DFT results

## praseodymium scandium oxide [Pnma, no. 62]
r²SCAN results
formation energy from the elements: -3.77 eV per atom